According to transition-state theory on r2SCAN+rVV10, the reaction O-H* + Ru(acac)2(CO)2 → O-Ru(acac)(CO)2* + Hacac (Ru(acac)2(CO)2 = bis(acetylacetonato)dicarbonylruthenium) at a full inhibitor layer of bis(dimethylamino)dimethylsilane (bound by SiMe2(NMe2)2 + H* → SiC4H12N* + C2H7N; 2.1 per nm²), less one molecule per cell, on amorphous SiO2 with 4.1 OH/nm² (1.45 nm² slab cell, gas phase at 10 Pa) (remark: not checked against measurements; one patch of a glass that a learned potential made; the reference layer relaxed to a lower form; the slab has a lower form; with estimated vibrations) has an E_a(from adsorbed state, 250 °C) in the Arrhenius rate law of 1.78 eV, a log10 of the forward prefactor in s⁻¹ at 250 °C, with the adsorbed state as the initial state of 11.7, a log10 k_fwd (k_fwd in s⁻¹, adsorbed reactant) at 250 °C of -5.5, a log10 of the back-reaction rate constant in s⁻¹ at 250 °C of 6.9, an E_A (Arrhenius) for volatile product desorption at 250 °C of 0.81 eV and a log10 of the pre-exponential of the product desorption step in s⁻¹ at 250 °C of 18.9.